Simulation summary

When manganese replacing nickel in LaSc2Ni intermetallic in P4/mmm (1/8 substitution) is calculated with MS-PBEl (remark: doubtful: it includes the strain energy of another functional's geometry), the substitution energy is 1.32 eV.
When oxygen replacing sulfur (site 1 of 2) in Zr4S2Se5Te in P3m1 (1/6 substitution) is calculated with MACE-MPA-0 (machine-learned potential) (remark: doubtful: it includes the strain energy of another functional's geometry), the substitution energy is -2.40 eV.
When indium replacing aluminum in LaAlO3 (lanthanum aluminum oxide) in Imma (1/12 substitution) is calculated with SevenNet-0 (machine-learned potential), the substitution energy is 5.14 eV.
When chlorine replacing sulfur in HfSSe in P-1 (1/12 substitution) is calculated with HSE06+D3(BJ) (remark: doubtful: it includes the strain energy of another functional's geometry), the substitution energy is 0.23 eV.
We ran WC on aluminum replacing gallium in Ga2Te5 (digallium pentatelluride) in I4/m (1/16 substitution) (remark: doubtful: it includes the strain energy of another functional's geometry) and found that its substitution energy is -0.31 eV.
We ran SOGGA11 on bismuth replacing chromium in magnesium chromium oxide MgCrO3 in R-3 (1/8 substitution) (remark: doubtful: it includes the strain energy of another functional's geometry) and found that its substitution energy is 3.25 eV.
When scandium replacing hafnium in Hf2V3Fe intermetallic in R-3m (1/8 substitution) is calculated with PET-MAD-S 1.6 (machine-learned potential), the substitution energy is 0.45 eV.
When iron replacing nickel (site 2 of 2) in Sc4CoNi3 intermetallic in P4/mmm (1/12 substitution) is calculated with r²SCAN (remark: doubtful), the substitution energy is 1.09 eV.
We ran r²SCAN on silicon replacing germanium in PdGeS3 in C2/m (1/6 substitution) (remark: doubtful: it includes the strain energy of another functional's geometry) and found that its substitution energy is -0.99 eV.
We ran r²SCAN on aluminum replacing gallium (7-fold site) in barium gallium oxide Ba4Ga2O in P21/m (1/8 substitution) and found that its substitution energy is 0.48 eV.
When tantalum replacing hafnium in hexagonal hafnium diboride (1/8 substitution) is calculated with r²SCAN, the substitution energy is 1.05 eV.
We ran r2SCAN+rVV10 on indium replacing tin (site 1 of 3) in TiFe6Sn6 intermetallic in P6/mmm (1/18 substitution) (remark: not the ground state; doubtful: it includes the strain energy of another functional's geometry) and found that its substitution energy is 0.09 eV.